Within rev-vdW-DF2, MgBrI (#186) (under an applied pressure of 4 GPa) is found to have a density of 4.805 g/cm³, a mean distance to the nearest neighbour of 2.719 Å and a mean distance from the Mg site to its 6 nearest neighbours of 2.746 Å.
Y2HfScZn12 (#187) was studied in OFR2 (remark: doubtful: it includes the strain energy of another functional's geometry), where its formation energy equals -0.3 eV per atom.